According to r2SCAN+rVV10, FeSnSe3 (P-1) has a volume of 25.6 Å³ per atom.
At the r²SCAN level, Ti9N (C2/m) shows a volume of 16.0 Å³ per atom.
At the r2SCAN+U+rVV10 level, Ga2VO4 (Imma) shows a volume of 10.4 Å³ per atom.
At the r2SCAN+rVV10 level, AgAuF2 (R-3m) shows a volume of 14.8 Å³ per atom.
According to r²SCAN, RhSi3 (C2/c) has a volume of 14.3 Å³ per atom.
At the r2SCAN+U level, MoReO6 (Pn-3) shows a volume of 13.1 Å³ per atom.
According to r²SCAN, Zr2CuSi (Pnma) (no spin) has a volume of 17.5 Å³ per atom.
According to r²SCAN, Ir4B (Cmcm) has a volume of 12.8 Å³ per atom.
At the r²SCAN level, TiW3Si2 (F222) shows a volume of 14.5 Å³ per atom.
At the r²SCAN level, AgRuO3 (R-3) shows a volume of 12.7 Å³ per atom.
At the r2SCAN+U level, La3TiO6 (P1) shows a volume of 14.4 Å³ per atom.
At the r2SCAN+U level, PrCuO3 (R-3c) shows a volume of 11.3 Å³ per atom.
According to r2SCAN+U+rVV10, WMoO2Cl4 (C2/m) has a volume of 20.1 Å³ per atom.
At the r2SCAN+rVV10 level, PtAlCrSe4 (C2/m) shows a volume of 21.6 Å³ per atom.
According to r2SCAN+rVV10, KNiCoTe2 (I-4m2) has a volume of 23.7 Å³ per atom.
According to r²SCAN, ScTa6Ge (Cmcm) has a volume of 18.4 Å³ per atom.
At the r2SCAN+rVV10 level, Y2FeS4 (Fd-3m) shows a volume of 23.4 Å³ per atom.
According to r2SCAN+rVV10, Ni2Ir2S5 (P63/mmc) has a volume of 15.6 Å³ per atom.
According to HSE06, Li6Ni2MnSc2VMo4O16 (P222) has a volume of 9.7 Å³ per atom.
According to r2SCAN+rVV10, Au2HfS3 (P-1) has a volume of 21.5 Å³ per atom.
According to r²SCAN, CaFeNiP2 (I-4m2) has a volume of 14.8 Å³ per atom.
At the r²SCAN level, BaCu2NbN3 (P21/c) (nonmagnetic calculation) shows a volume of 15.3 Å³ per atom.
At the r²SCAN level, Ca2LaGaS5 (Pnma) shows a volume of 23.1 Å³ per atom.
At the r2SCAN+rVV10 level, ZnInTe (Cm) shows a volume of 28.4 Å³ per atom.